DFT results

At the r2SCAN+rVV10 level, the band of the Ge-B stretch of BH2 bonded to Ge and Si (mixed with the bend of SiH bonded to B and two Si; one mode per cell) at the reacting site after the step BH3(g) → BH2* + H* (at the two atoms of one dimer (bare Si and bare Ge)) on otherwise H-passivated Si(001)-(2×1) surface (supercell cross-section 2.4 nm²) (remark: the product may have lower forms) shows a wave number (harmonic) of 536 cm-1.
At the PBEsol at r2SCAN's lattice level, the Al_Si–Cu_i complex in alpha-quartz silicon(IV) oxide (charge 0, C1 symmetry, local vibrational mode: the only one, mostly of atoms other than the defect's Al, in a phonon gap) (remark: its lab check passed, but had no case like this) shows a wave number within the harmonic approximation of 971 cm-1.